First-principles data

1. KLiZn$_{3}$O$_{4}$(2 0 -1) surface [No. 8]: r²SCAN (remark: may be polar) surface energy 0.7 J/m²
2. BaPd$_{3}$Au$_{2}$(11-20) surface [No. 191]: r²SCAN surface energy 1.1 J/m²
3. MgSnSb2 [I-42d], (213) surface: r2SCAN+rVV10 (remark: may be polar) surface energy 0.7 J/m²
4. half-Heusler MgCuSb(1 0 0) surface: r²SCAN surface energy 0.9 J/m²
5. CaMg$_{2}$F$_{6}$(0 1 0) surface [No. 12]: r²SCAN surface energy 0.7 J/m²
6. GdAsO4 [I41/amd], (100) surface: r²SCAN surface energy 0.7 J/m²
7. MoB (molybdenum monoboride) [No. 141], (1 1 2) surface plane: r²SCAN surface energy 2.7 J/m²
8. Pd$_{3}$Ge$_{4}$(01-12) surface [No. 166]: GGA-PBEsol surface energy 1.0 J/m²
9. YOsSi(1 0 1) surface [No. 62]: r²SCAN surface energy 1.3 J/m²
10. BaZn$_{2}$Sb$_{2}$(0 0 1) surface [No. 62]: r²SCAN surface energy 0.5 J/m²
11. HgCd$_{2}$Te$_{3}$(1 3 -3) surface [No. 9]: r²SCAN surface energy 0.2 J/m²
12. hexagonal lanthanum hydroxide(11-20) surface [No. 176]: r²SCAN surface energy 0.5 J/m²
13. Hf$_{2}$CuGa$_{3}$(1 1 -2) surface [No. 8]: r2SCAN+rVV10 surface energy 1.9 J/m²
14. thortveitite-type scandium pyrogermanate(1 1 0) surface: r2SCAN+rVV10 surface energy 1.1 J/m²
15. Ba$_{2}$Mn$_{2}$Bi$_{2}$O(0001) surface [No. 194]: r2SCAN+rVV10 surface energy 0.9 J/m²
16. Y$_{4}$As$_{3}$(0001) surface [No. 166]: r2SCAN+rVV10 surface energy 1.1 J/m²